Computed values

thermal ALD of TiAl on Al-terminated γ-TiAl(110) from Ti(N(CH3)2)2Cl2, then Al(CH3CH(CH2)CH3)3, doses: 10 Pa for 2 s then 100 Pa for 10 s, with 5 s purges; a mean-field microkinetic model on rev-vdW-DF2 (worse than guessing on published processes) (remark: this model missed its lab check; growth from the precursor alone may be false; the model has no sink for the precursor's carbon, so any that stays limits growth; saturation is unsure, as dense layers rebuild the surface; no growth of TiAl, with solid AlN favoured; that may be false, as this functional puts deposition too far uphill; the co-reactant alone keeps depositing its own metal); net Al growth per cycle at 400 °C: 0.80 atoms/nm²; net Ti growth per cycle at 400 °C: 0.00 atoms/nm²